compound & symmetry & functional & result \\
\hline
FeMo3O6 & Pc & r2SCANh & total magnetic moment per atom 0.20 μ_B/atom \\
Sr5VSb4 (strontium vanadium antimonide) & P-1 & DFT (r2SCAN) & mean atomic volume 35.8 Å^3/atom \\